AlAs, silicon–beryllium defect pair (SiAl–BeAl), ground-state structure at each charge state q | DD-r²SCAN (remark: not checked against measurements) | lowest principal value of the elastic dipole (positive if it expands the crystal) (charge 0): -7.6 eV | middle principal value of the elastic dipole (positive if it expands the crystal) (charge 0): -7.6 eV | highest principal value of the elastic dipole (positive if it expands the crystal) (charge 0): -7.4 eV